At the DFT-r2SCAN level, Zr$_2$TiWN$_4$ in C2/m shows an average volume per atom of 11 Å^3/atom. At the DFT-PBEsol level, WOs$_3$P$_6$Sb$_2$ in Cm shows a theoretical band gap of 0.0 eV. According to SOGGA, Sn$_7$Ge$_7$Si$_2$ in P3m1 ((10$\bar{1}$0) in-plane biaxial strain of -3%) has an E$_{strain}$ of 19.08 meV/atom and a mean in-plane stress σ$_∥$ (positive = tensile) of -3.603 GPa. At the HISS level, Nb$_4$Mo$_2$Si$_3$Ge in Cm (remark: doubtful: it includes the strain energy of another functional's geometry) shows an energy relative to the Amm2 ordering of 1.595 meV/atom. According to mTASK, C$_2$H$_6$Zn in P2$_1$/c (at 8 GPa) has an average electron effective mass of 0.74 m_e. At the DFT-PBEsol level, UCuGa in P$\bar{6}$2m shows a softest optical mode frequency at q = 0 (negative if unstable) of 46.27 cm⁻¹. According to DFT (LDA), MgHg2SSe2 in Cmc21 has an average volume per atom of 26 Å^3/atom. At the PET-OMAD-S (machine-learned potential) level, In$_2$CaGe in Fm$\bar{3}$m (remark: without LO-TO splitting) shows a highest phonon wavenumber at q = 0 (without LO–TO splitting) of 167 cm⁻¹.